First-principles data

Formula; System; Theory; Remark; Vacuum level offset between the modified and unmodified surfaces (modified minus unmodified), referenced to the bulk-like region of the slab [eV]
surface formed by adsorbing 6.2 HF per nm² on fluorinated rutile SnO₂(110) with terminal and bridging F coverages of 4.7 and 4.7 nm⁻², respectively; surface unit cell of 1.29 nm²; r2SCAN+rVV10; "a rebuilt layer, which a real surface needn't reach; sensitive to the slab's thickness"; -1.33